First-principles data

Within DFT (r2SCAN), OsTeSe (No. 31) is found to have a volume per atom of 20.9 Å^3/atom.
Within DFT (PBE), MgZn5S6 (Cm) (+3% uniaxial strain along [001]) is found to have a volume per atom of 20.9 Å^3/atom.
Within AM05, rock-salt TiC (Fm-3m) is found to have a C44 of 171.5 GPa, a ν_VRH of 0.216, a longitudinal acoustic velocity (polycrystalline average) of 10.20 km/s, a transverse acoustic velocity vT in polycrystalline form of 6.142 km/s and a Debye temperature from elastic constants of 942.3 K. Measurements on it find a C44 of 178 GPa (halite, single crystal), a Poisson's ratio of 0.182 (rock salt), a longitudinal speed of sound of 10.12 km/s (ceramic, ultrasonic pulse-echo), a transverse speed of sound of 6.1 km/s (ceramic, 96% dense, pulse-echo ultrasonic) and a Debye temperature of 940 K (from elastic constants, per gram-atom basis, average or preferred value).
Within MACE-MPA-0 (machine-learned potential), BaZnOS (barium zinc oxysulfide) (No. 63) is found to have an enthalpy of formation of -1.84 eV atom⁻¹.